{"compound": "La2Pd6Sn", "space_group": "P-3m1", "method": "TM", "density of states within about 0.2 eV of the Fermi level [states/eV per atom]": 0.584}
{"compound": "Al1 Na1 Se2 (110) surface", "space_group": "I-42d, No. 122", "system": "9.4 Å slab", "method": "GW (G₀W₀@r2SCAN)", "calculated band gap [eV]": 4.98}
{"compound": "Sc3SiC", "space_group": "Pm-3m", "method": "N12", "density of states within about 0.4 eV of the Fermi level [states/eV per atom]": 0.450}
{"compound": "TaNbN2", "space_group": "P321", "system": "As substituting for N (next to 2 Nb and 3 Ta), 1 in 18", "method": "rMS-RPBEl", "remark": "doubtful: it includes the strain energy of another functional's geometry", "substitution energy [eV]": 5.18}
{"compound": "Y3Ge2Si2", "space_group": "C2/m", "system": "(001) surface, 6.7 Å film", "method": "GGA-PBEsol", "density of states within about 0.2 eV of the Fermi level [states/eV per atom]": 0.625}
{"compound": "Au1 La1 Sn1 (110) surface", "space_group": "F-43m, No. 216", "system": "9.7 Å slab", "method": "GGA-PBEsol", "work function [eV]": 3.32}
{"compound": "GaAl2C", "space_group": "P63/mmc", "system": "(10-10) surface, 10.6 Å film", "method": "r²SCAN", "density of states within about 0.2 eV of the Fermi level [states/eV per atom]": 0.162}
{"compound": "C1 Hf2 N3 Ta2", "space_group": "P-3m1, No. 164", "system": "molybdenum atom occupying a tantalum lattice site, 1 of 8 replaced", "method": "HSE", "density of states within about 0.4 eV of the Fermi level [states/eV per atom]": 0.236}
{"compound": "PbPo", "space_group": "Fm-3m", "system": "neutral Po-on-Pb antisite, 32-atom cell, Po-rich", "method": "TPSS", "remark": "doubtful: it includes the strain energy of another functional's geometry", "formation energy [eV]": 0.37}
{"compound": "Ag1 Y4 Zn1 (101) surface", "space_group": "P4/mmm, No. 123", "system": "10.2 Å slab", "method": "r²SCAN", "surface energy [J/m²]": 1.32}
{"compound": "Al8 Mn4 Y1", "space_group": "I4/mmm, No. 139", "system": "neutral manganese vacancy defect, calculated in a cell of 26 atoms", "method": "GGA-PBEsol", "density of states within about 0.4 eV of the Fermi level [states/eV per atom]": 0.719}
{"compound": "ScHf2Zr4", "space_group": "R-3m", "system": "(11-20) surface, 7.9 Å film", "method": "HSE", "work function [eV]": 3.15}
{"compound": "O4 Sn1 Zr1 (110) surface", "space_group": "C2/c, No. 15", "system": "9.2 Å slab", "method": "HSE", "calculated band gap [eV]": 4.40}
{"compound": "As1 N1 O1 Th2", "space_group": "P3m1, No. 156", "system": "carbon atom occupying a nitrogen lattice site, 1 of 6 replaced", "method": "HSE", "calculated widest gap near the Fermi level [eV]": 0.749, "calculated gap between filled and empty levels [eV]": 0.447, "net spin moment of the cell [μB]": 1, "largest spin moment on one atom [μB]": 0.317}
{"compound": "Fe5Pt3PdNi", "space_group": "P4mm", "method": "EAM (force field)", "elastic constant C44 [GPa]": 93.87, "Poisson's ratio (Hill average)": 0.374, "longitudinal speed of sound in a polycrystal [km/s]": 4.300, "transverse speed of sound in a polycrystal [km/s]": 1.928, "elastic Debye temperature [K]": 278.7}
{"compound": "K3 Se1 Ta1 Te3", "space_group": "R3m, No. 160", "method": "r2SCAN+D3(BJ)", "calculated widest gap near the Fermi level [eV]": 1.651, "calculated gap between filled and empty levels [eV]": 1.651}
{"compound": "Fe5Sn", "space_group": "P-3m1", "system": "(10-10) surface, 7.1 Å film", "method": "DFT-LDA", "magnetic moment [μB per atom]": 2.04}
{"compound": "In6P3As2Sb", "space_group": "Pm", "system": "neutral As interstitial, 24-atom cell, from the pure elements", "method": "HSE", "remark": "doubtful: it includes the strain energy of another functional's geometry", "formation energy [eV]": 2.40}
{"compound": "Mg6AuBi2", "space_group": "P-62m", "system": "neutral Bi-on-Mg antisite (10-fold site), 27-atom cell, from the pure elements", "method": "r²SCAN", "formation energy [eV]": 1.48}
{"compound": "InAlBP3", "space_group": "Cm", "method": "r²SCAN", "volume [Å³ per atom]": 18.6}
{"compound": "Ti3Rh6SnGe2", "space_group": "Immm", "method": "PET-OMAD-S (machine-learned potential)", "transverse speed of sound in a polycrystal [km/s]": 2.796, "elastic Debye temperature [K]": 384.2}
{"compound": "La1 Rh9 Sc2 (100) surface", "space_group": "C2/m, No. 12", "system": "12.6 Å slab", "method": "HSE", "density of states within about 0.2 eV of the Fermi level [states/eV per atom]": 0.566}
{"compound": "Mo1 Pt1 S6 Sn1", "space_group": "P312, No. 149", "system": "nanosheet, 1L", "method": "r2SCAN+rVV10", "mean distance to the nearest neighbour [Å]": 2.418, "height between the outermost atoms [Å]": 2.676, "lattice constant a [Å]": 6.235}
{"compound": "Co1 Ni3 Pt3", "space_group": "Imm2, No. 44", "method": "SevenNet-0 (machine-learned potential)", "formation energy [eV per atom]": 0.01}